DFT results

At the HSE06 level, wolframite-type MgMoO4(001) surface (space group P2/c, no. 13) (film 9.8 angstroms in thickness) shows an electron affinity of 4.37 eV.
According to PBEsol, MgScNi (space group P31m, no. 157) has a density of states N(E) averaged over approximately EF ± 0.4 eV of 0.833 states/eV per atom.
According to MACE-MPA-0 (machine-learned potential), Au2Bi3(0001) surface (space group P63/mmc, no. 194) (film 6.7 angstroms in thickness) has an E_surf of 0.32 J/m².
According to WC, a neutral Li-on-Te antisite in a sheet of Li2TeI6 (63-atom cell) has a total spin magnetic moment of the cell of 3 μB and a max. atomic spin moment ms of 0.189 μB.
According to HSE06, Zr3Rh2AuAl3(10-10) surface (space group P-62m, no. 189) (film 12.5 angstroms in thickness) has a density of states N(E) averaged over approximately EF ± 0.2 eV of 0.411 states/eV per atom.
According to WC, blue gold (AuIn2) (remark: doubtful) has a density of states N(E) averaged over approximately EF ± 0.4 eV of 0.316 states/eV per atom.
According to LDA, orthorhombic FeB4(010) surface (film 7.9 angstroms in thickness) has a net spin moment of 0.06 μB per atom.
At the HISS level, Hf8CN5 (space group Cm) shows a density of states N(E) averaged over approximately EF ± 0.4 eV of 0.375 states/eV per atom.